DFT results

With PET-MAD-S 1.6 (machine-learned potential), we obtain for a neutral tungsten vacancy defect in Rb$_{2}$WClBr$_{5}$ (I4mm) (36-atom supercell, referenced to the pure elements) a defect formation energy of 2.1 eV.
With DFT (PBEsol), we obtain for substitutional bromine on the oxygen site in scheelite-type hafnium germanate (1/16 substitution) a net spin magnetisation per cell of 1 μ_B and a max. atomic spin moment m$_{s}$ of 0.187 μ_B.
With r2SCAN meta-GGA, we obtain for the (101) surface of Y$_{5}$AuCu$_{4}$ (P4/mmm) (10.2 Å slab) a D(E) averaged from about 0.2 eV below to about 0.2 eV above E$_{F}$ of 0.595 states/eV per atom.
With DFT (PBEsol), we obtain for PdAu$_{3}$In$_{3}$Sn$_{3}$ (P3m1) a bulk modulus B$_{0}$ of 84 GPa.
With EAM (force field), we obtain for the (110) surface of Ta8Au (I4/mmm) (6.8 Å film) a γ$_{surf}$ of 2.1 J m⁻².
With DFT (PBEsol), we obtain for the (100) surface of CdHg3ZnTe5 (Imm2) (6.8 Å film) a VBM depth below vacuum of 4.9 eV.
With vdW-DF-C09, we obtain for the (11-20) surface of CaCu$_{2}$Al (R-3m) (12.6 Å slab) a work function Φ of 3.7 eV.
With HISS, we obtain for the (001) surface of perovskite calcium metaplumbate (5.7 Å slab) a VBM depth below vacuum of 6.7 eV.
With DFT-LDA, we obtain for SrAg2GeS4 (I222) (remark: doubtful: the gap is so narrow that the bands may be inverted) an electron effective mass of 0.21 m0.
With PET-OMat-S (machine-learned potential), we obtain for YTi$_{2}$Al$_{4}$ (I4/mmm) a Voigt–Reuss–Hill shear modulus of 45.35 GPa, a VRH-averaged elastic modulus E of 115.0 GPa, a single-crystal elastic constant C11 of 152.9 GPa, a single-crystal elastic constant C12 of 60.26 GPa, a single-crystal elastic constant C13 of 67.74 GPa and a single-crystal elastic constant C33 of 82.47 GPa.
With HSE06 hybrid DFT, we obtain for Pd3Au2AgSn6 (C2/m) a D(E) averaged from about 0.4 eV below to about 0.4 eV above E$_{F}$ of 0.281 states/eV per atom.
With DFT (PBEsol), we obtain for the (010) surface of Li$_{2}$NbO$_{3}$ (C2/m) (4.4 Å slab) a conduction band minimum below the vacuum level of 2.5 eV.
Calculations on the (110) surface of Li$_{2}$CaBr$_{4}$ (C2/m) (12.1 Å slab) with HISS yield a VBM depth below vacuum of 8.3 eV.
With DFT (PBEsol), we obtain for Sc$_{3}$SiTe$_{2}$ (C2/m) a D(E) averaged from about 0.4 eV below to about 0.4 eV above E$_{F}$ of 0.407 states/eV per atom, a Voigt–Reuss–Hill shear modulus of 44.26 GPa, a VRH-averaged elastic modulus E of 110.4 GPa, a Poisson's ratio (Voigt–Reuss–Hill average) of 0.247, a polycrystalline longitudinal elastic wave velocity v$_{l}$ of 5.108 km/s and a transverse elastic wave velocity in the polycrystal of 2.962 km/s.
With SevenNet-l3i5 (machine-learned potential), we obtain for Tl$_{3}$Sb$_{2}$AsTe$_{6}$ (C2/m) a V/N of 34 Å³/atom.
Calculations on substitutional bismuth on the magnesium site (site 2 of 2) in MgS (magnesium monosulfide) (Pmmn) (1/24 substitution) with PBEsol+SOC yield a net spin magnetisation per cell of 0.973 μ_B and a largest magnitude of the atomic orbital moment μ$_{L}$ of 0.093 μ_B.